| formula | system | theory | remark | Ea (from the adsorbed state) [eV] | transition-state energy relative to the separated reactants [eV] | backward activation energy from the adsorbed product complex [eV] | overall energy barrier including desorption (largest rise from any state to a subsequent one) [eV] |
|---|---|---|---|---|---|---|---|
| α-cristobalite SiO2(101) with 4.9 single silanols per nm² | reaction Si-O-H* + SiH(NMe2)3 → Si-O-SiH(NMe2)2* + HNMe2 (next cycle's ligand exchange; following O-H* + SiCl4 → O-SiCl3* + HCl and then O-SiCl3* + H2O → O-SiCl2(OH)* + HCl and then O-SiCl2(OH)* + H2O → O-SiCl(OH)2* + HCl and then O-SiCl(OH)2* + H2O → O-Si(OH)3* + HCl; the grafted Si is bonded to one O of the surface), 1.63 nm² cell | HSE06-D3(BJ)//r2SCAN+rVV10 | r2SCAN+rVV10 missed its lab check on barriers | 0.75 | -0.41 | 0.89 | 0.75 |